When GaAgTe₂ (I4̄2d) (gap: HSE06, wavelength: 589, thickness: 500) is calculated with r2SCAN+rVV10 with independent particles and HSE06's gap, the ion-clamped dielectric constant within the independent-particle approximation (IPA) is 9.23. Experiment gives it an electronic permittivity of 11.86 (in the basal plane, 300 K).

We ran r2SCAN+rVV10 with independent particles and HSE06's gap on SnAs₂S (Pmn2₁) (gap: HSE06, wavelength: 589, thickness: 500) and found that its ion-clamped dielectric constant within the independent-particle approximation (IPA) is 13.96.

We ran r2SCAN+rVV10 with independent particles and HSE06's gap on ordered In₀.₂₅Ga₀.₇₅Se (R3m) (gap: HSE06, wavelength: 589, thickness: 500) and found that its ion-clamped dielectric constant within the independent-particle approximation (IPA) is 7.33.

We ran an independent-particle absorption spectrum (r2SCAN, shifted to HSE06's gap) on CdSb2O6 (P-31m) and found that its ion-clamped dielectric constant within the independent-particle approximation (IPA) is 3.63, its zero-frequency birefringence at the independent-particle level is 0.062, its static refractive index in the independent-particle approximation is 1.90, its Abbe number is 34.7, its spread in the absorption edge across light polarizations is 0.32 eV and its calculated absorption onset offset E_onset − E_g is 0.34 eV.

When Te2Se (C2) is calculated with r2SCAN with independent particles and G0W0's gap, the ion-clamped dielectric constant within the independent-particle approximation (IPA) is 21.30, the spread in the absorption edge across light polarizations is 0.26 eV and the photovoltaic efficiency limit for an absorber thickness of 500 nm is 25.3 %.

We ran r2SCAN+rVV10 with independent particles and G0W0's gap on InBr₃ (C2/m) (gap: G0W0, wavelength: 230, thickness: 500) and found that its ion-clamped dielectric constant within the independent-particle approximation (IPA) is 3.70.

When K₁₆Si₇O₁₂ (P4̄3n) is calculated with r2SCAN with independent particles and HSE06's gap, the ion-clamped dielectric constant within the independent-particle approximation (IPA) is 3.71, the Abbe number is 10.7, the spread in the absorption edge across light polarizations is 0.00 eV and the abs. coeff. (589 nm) is 0.00 per μm.

We ran an independent-particle absorption spectrum (r2SCAN, shifted to HSE06's gap) on BaZnO2 (Cmcm) and found that its ion-clamped dielectric constant within the independent-particle approximation (IPA) is 3.56, its zero-frequency birefringence at the independent-particle level is 0.077, its static refractive index in the independent-particle approximation is 1.89, its Abbe number is 24.4, its spread in the absorption edge across light polarizations is 1.05 eV and its calculated absorption onset offset E_onset − E_g is 1.08 eV.